{"formula": "V2O3F", "sg": "Cmcm", "xc": "r2SCAN+U", "magnetic moment per atom [μB/atom]": 0.00}